Calculated properties

| compound | case | theory | remark | result |
|---|---|---|---|---|
| CH2OH adsorbed on Ru(10-15) precovered with 5.9 C2H5 per nm² | 1.35 nm² cell | rev-vdW-DF2 | the layer rearranges into a higher form than its reference, and a lower one may exist; the layer has a lower arrangement that the search missed; the search may have missed a lower arrangement of the layer | shortest bond from adsorbate C to surface Ru 2.11 Å; shortest bond from adsorbate O to surface Ru 2.38 Å; C-H bond length within the adsorbate 1.10 Å; C-O bond length within the adsorbate 1.45 Å; O-H bond length within the adsorbate 1.01 Å |
| cyclo-C(CC)CHCHCHCH adsorbed on the Al/Ru-terminated RuAl(110) surface | - | rev-vdW-DF2 | - | shortest bond from adsorbate C to surface Ru 1.91 Å; shortest bond from adsorbate C to surface Al 2.21 Å; longest C-C bond length within the adsorbate 1.51 Å |